Calculated properties

Formula & Symmetry & Method & Result \\
\hline
Ca₂IrNiZn & Imm2 & r2SCAN meta-GGA & interband ε2 (3 eV) 12; interband ε2 (5 eV) 4.1 \\
GeO₆SeSr & P312 & r2SCAN meta-GGA & quadrupole coupling size (Ge) 8.44 MHz; highest NQR line (Ge) 1.41 MHz; field gradient Vzz (Se) 0.73 ×10²¹ V/m²; field gradient's asymmetry (Se) 0.00; field gradient Vzz (O) 13.9 ×10²¹ V/m²; field gradient's asymmetry (O) 0.65 \\
BiLaOSe₂ & P4/nmm & r2SCAN+rVV10 & hole mass (in the ab plane) 0.15 m_e; hole mass (along c) 21 m_e \\
Y2FeNiC & P4/mmm & r2SCAN meta-GGA & mean Bader basin volume (Y) 15.5 Å³; mean Bader basin volume (Fe) 17.1 Å³; mean Bader basin volume (Ni) 26.3 Å³; mean Bader basin volume (C) 13.7 Å³ \\
BaSrAgZn & F-43m & r2SCAN meta-GGA & mean Bader basin volume (Ba) 29.9 Å³; mean Bader basin volume (Sr) 22.9 Å³; mean Bader basin volume (Ag) 38.7 Å³; mean Bader basin volume (Zn) 36.0 Å³ \\
Cu₂NdO₈Sm₃ & P4mm & r2SCAN shifted to the HSE06 gap & refractive index at long wavelengths 2.24; electronic permittivity 5.02; refractive index at 589 nm 2.40; birefringence at long wavelengths 0.433; birefringence at 589 nm 0.623; onset of direct absorption at 1 per μm 3.22 eV \\
Mo₃N₄Ti & Pm-3m & r2SCAN meta-GGA & interband ε2 (3 eV) 5.8; interband ε2 (5 eV) 7.7 \\
Au₂BaBi₂Sr & P-3m1 & r2SCAN+rVV10 & computed band gap 0.00 eV \\